First-principles data

Formula  Symmetry  Case  Theory  Remark  Result
3-atom Au cluster adsorbed on Si(111) whose top Si atoms each carry one CH3  -  best structure from the search, no reaction with the substrate  rev-vdW-DF2  the same calculation in r2SCAN+rVV10 missed its lab check; may include a change of the surface itself; rests on an intact structure that is metastable against reacting with the surface  energy per atom relative to the bulk metal 1.82 eV; binding energy per atom against free atoms (positive if bound) 1.55 eV
non-crystalline In–Ga–Zn oxide with [In]:[Ga]:[Zn] = 1:3:2  -  O atom (bonded to 1 In, 2 Ga and 1 Zn; 3.02 Å from the defect) at interstitial H (charge +1; as a hydroxyl; nearest metals Zn at 2.5 Å, Zn at 2.5 Å, In at 2.6 Å, In at 2.7 Å and In at 2.8 Å)  HSE06 on r2SCAN geometries  such values missed their lab check; a learned potential made the glass  quadrupole coupling C_Q of ¹⁷O -1.19 MHz
gas-phase dissociation La(NMe2)2(OH)⁺ → La(NMe2)2 + OH⁺  -  -  ωB97M-V//ωB97X-D3(BJ)  not checked against measurements  dissociation energy at 0 K 11.70 eV
rhombohedral lanthanum aluminium oxide  -  strontium at the lanthanum position (SrLa), spin state with total moment 2 μB for defect charge +1 and 1 μB for defect charge 0  HSE  -  mass-weighted displacement ΔQ between the charge states (+1/0) 2.59 amu^½ Å; largest displacement of an atom between the charge states (+1/0) 0.11 Å
cuprite red copper oxide  -  potassium interstitial (K_i), ground-state configuration along the migration path  GGA-PBEsol  a rival form or path lies close; not checked against measurements  lowest principal value of the elastic dipole (positive if it expands the crystal) (charge +1, Fermi level at the valence band top) 10.5 eV; middle principal value of the elastic dipole (positive if it expands the crystal) (charge +1, Fermi level at the valence band top) 12.8 eV; highest principal value of the elastic dipole (positive if it expands the crystal) (charge +1, Fermi level at the valence band top) 14.4 eV
antiferrodistortive strontium titanium trioxide  -  silver at the titanium position (AgTi), charge -1, spin 1, about C1 symmetry, nucleus: Ti with 6 O at 1.88 to 2.04 Å, 3.94 Å from the atom with the most spin  r2SCAN on HSE06 geometries  hardly checked against measurements for such a metal; some of the distortion may be the host's own; in a test radical the isotropic part was over 25% off the all-electron value  isotropic ⁴⁷Ti hyperfine coupling a -5.95 MHz; axial ⁴⁷Ti hyperfine coupling b (A∥ = a + 2b) -1.20 MHz
amorphous InGaO_x (In/Ga = 1/2)  -  O atom (bonded to 2 In and 1 Ga at 1.82 to 2.15 Å), pristine structure from quench run 6  r²SCAN  such values missed their lab check; a learned potential made the glass  quadrupole coupling C_Q of ¹⁷O 5.21 MHz; field-gradient asymmetry η 0.04
SiH3SiH2* on Rh(211) at an acac precoverage of 1.7 nm⁻²  -  1.78 nm² cell, acac: acetylacetonate  rev-vdW-DF2  this method missed its lab check on clean surfaces; an adsorbed state may be short-lived; the clean surface was searched harder than the layer; the clean surface's cell may differ in width  change in adsorption energy from the clean surface (positive if weaker) 1.00 eV
protonolysis reaction Al(C2H5)I2(g) + HI(g) → AlI3(g) + C2H6(g)  -  -  transition-state theory with Eckart tunneling on PBE0-D3(BJ)//ωB97X-D3(BJ)  the same calculation in ωB97M-V missed its lab check on rates  log10 of the rate constant in cm³ molecule⁻¹ s⁻¹ (100 °C, high-pressure limit) -14.3; log10 of the rate constant in cm³ molecule⁻¹ s⁻¹ (200 °C, high-pressure limit) -14.2; log10 of the rate constant in cm³ molecule⁻¹ s⁻¹ (300 °C, high-pressure limit) -14.1; log10 of the rate constant in cm³ molecule⁻¹ s⁻¹ (400 °C, high-pressure limit) -14.1
wurtzite GaN with Cr on 4.17% of the cation sites  -  stress-free, one quasi-random Ga46Cr2N48 cell  r2SCAN+rVV10  the gap is narrow, which makes responses unsure  mean Born effective charge of Ga (perpendicular to c) 2.65 e; mean Born effective charge of Ga (along c) 2.78 e; mean Born effective charge of Cr (perpendicular to c) 2.63 e; mean Born effective charge of Cr (along c) 2.40 e; mean Born effective charge of N (perpendicular to c) -2.65 e; mean Born effective charge of N (along c) -2.76 e
the gas-phase dissociative ionization e⁻ + Hf(OMe)3(OSiMe3) → Hf(OMe)3 + OSiMe3⁺ (rearranged) + 2 e⁻  -  -  ωB97M-V//ωB97X-D3(BJ)  not checked against measurements  thermochemical threshold energy at 0 K 11.94 eV
subsurface B_i beneath Al/Co-terminated CoAl(110)  -  B coverage of 1.5 atoms/nm², most favorable site at most 2.15 Å beneath the surface  r2SCAN+rVV10 on rescaled rev-vdW-DF2 geometries  the same calculation in rev-vdW-DF2 missed its lab check on pure metals; the slab may have a lower magnetic state; run without spin, though it may be magnetic; a host atom moved far off its site  absorption energy (B taken from gaseous BH3 minus 3/2 H2, negative if exothermic) -0.31 eV; energy relative to B on the surface 0.70 eV
C-doped GaAlAs2 (P-4m2, 6.25% of Ga sites substituted, 6.8×10²⁰ cm⁻³)  -  ordered alloy phase, periodic dopants in the neutral charge state, undoped r2SCAN lattice vectors, spin-orbit effects omitted  TASK on r2SCAN geometries  not checked against measurements  shift of the valence band edge on doping (aligned at the host's cores) -0.003 eV; spectral weight kept by the valence band edge 97 %; share of the valence band edge on C 0.5 %; spin splitting of the valence band edge (minority minus majority) 0.014 eV
Nb atom inserted into amorphous W39Si23N38  -  largest interstitial voids as initial sites, relaxed, arithmetic mean over sites  r²SCAN  this method missed its lab check; a learned potential made the glass; the glass settled further at some sites; other atoms move most in some hops; an estimate, as the glass settled further at some sites; single hops understate the barrier to diffusion  solution energy at the easiest hop's saddle (against bulk Nb) 0.87 eV
MgAl2O4 spinel  Fd-3m  interstitial Co, with the pure elements as reservoirs  rev-vdW-DF2 with HSE06 band edges  a lower state may be missing; not checked against measurements  formation energy with Fermi level in mid gap 5.57 eV; most stable charge with Fermi level in mid gap 2 e
hafnium(IV) silicate  I41/amd, no. 141  yttrium–yttrium defect pair (YHf–YHf), lowest-energy structure taken separately for each charge  HSE  the supercell may bias an open shell's anisotropy; not checked against measurements  lowest principal value of the elastic dipole (positive if it expands the crystal) (charge 0) 22.6 eV; middle principal value of the elastic dipole (positive if it expands the crystal) (charge 0) 26.3 eV; highest principal value of the elastic dipole (positive if it expands the crystal) (charge 0) 31.8 eV
ordered Hf0.5Zr0.5O2  Pc, no. 7  chromium at the hafnium position (CrHf), spin state with total moment 3 μB for defect charge -1 and 4 μB for defect charge -2  HISS  the host also self-traps holes; such values missed their lab check  emission width at 0 K (hole capture at charge -2) 0.60 eV
bare Al(111) surface  -  ordered monolayer of the thiol C10H5F17S (R-SH → RS* + ½ H2, R = 1H,1H,2H,2H-perfluorodecyl), 1-molecule cell, 3.63 molecules/nm²  rev-vdW-DF2  -  number of gauche bonds in the tails 0 per cell; mean number of bonds to the surface 2 per molecule; mean bond length from the molecule's S to the surface's Al 2.46 Å
a-InGaZnO4 surface at a coverage of 6.9 OH/nm²  -  band of the O-H stretch of hydrogen-bonded OH bonded to Si (one mode per cell) at the reacting site after the step O-SiH3* + H2O → O-SiH2(OH)* + H2 (earlier: SiH3(NiPr2) binds at O-H and loses NiPr2 as HNiPr2), A_cell = 1.2 nm²  GGA-PBEsol  such values missed their lab check in r2SCAN+rVV10; one small patch, and a learned potential made the glass; the product may have lower forms  harmonic wavenumber 2715 cm-1
amorphous InZnO_x (In/Zn = 2/1)  -  O atom (bonded to 4 In; 2.59 Å from the defect) at interstitial H (charge -1; as H on metal; nearest metals In at 1.9 Å, In at 1.9 Å, In at 2.5 Å, In at 3.1 Å and In at 3.4 Å)  r²SCAN  such values missed their lab check; a learned potential made the glass; the structure isn't a minimum in HSE06; usually not the lowest form at this charge; includes a lasting rearrangement of the glass  quadrupole coupling C_Q of ¹⁷O 3.09 MHz; field-gradient asymmetry η 0.15
•Ga≡As3 defect near the Al2O3/In0.5Ga0.5As(110) interface  -  0.8 Å into the In0.5Ga0.5As from interface 2, the lower (110) face of In0.5Ga0.5As against Al2O3, total charge +1, reaction: Ga-H + H on an anion → bare Ga + H2  r²SCAN  one path at one site in one model; an end point may not be fully relaxed; the path dips below its start; only H's modes are counted; not checked against measurements  zero-point correction to the forward barrier (with hydrogen) -0.149 eV; zero-point correction to the forward barrier (with deuterium) -0.106 eV; zero-point correction to the reverse barrier (with hydrogen) -0.026 eV; zero-point correction to the reverse barrier (with deuterium) -0.018 eV; zero-point correction to the reaction energy (with hydrogen) -0.123 eV; zero-point correction to the reaction energy (with deuterium) -0.087 eV
c-boron nitride  -  carbon–magnesium defect pair (CB–MgB), charge +1, spin 1/2, about Cs symmetry, nucleus: N with 3 B at 1.50 to 1.51 Å and 1 Mg at 1.83 Å, 3.02 Å from the atom with the most spin, mean of 2 alike  r2SCAN on HSE06 geometries  -  quadrupole coupling eQVzz/h of ¹⁴N -3.12 MHz; net spin on the atom (in its Voronoi cell) 0.042 electrons
shorted FeCAP made of (001)-oriented Pca21 Hf0.5Zr0.5O2 and (111)-oriented, titanium-terminated TiN electrodes  -  8 cation planes thick, ordered alloy, rock-salt TiN strained to fit the film, single domain, polarization counted from cubic fluorite, with Ge in place of all the outermost cations at its top interface, polarized away from the top interface, at the interface that the polarization points toward  r2SCAN+rVV10  not checked against measurements; an interface reacted; the film became distorted at an interface; the film reconstructed here  areal density of contacts from the film's O to the electrode's Ti 22.7 per nm²; shortest length of contacts from the film's O to the electrode's Ti 2.08 Å; mean length of contacts from the film's O to the electrode's Ti 2.18 Å; areal density of contacts from the film's Hf to the electrode's Ti 12.6 per nm²; shortest length of contacts from the film's Hf to the electrode's Ti 2.88 Å; mean length of contacts from the film's Hf to the electrode's Ti 3.29 Å
Co adatom on pseudomorphic 2 ML Nb/Ta(110)  -  -  r2SCAN+rVV10  this method missed its lab check on metal adatoms; functionals disagree on its spin; the added element's arrangement is assumed  adsorption energy from the free atom (negative if bound) -4.094 eV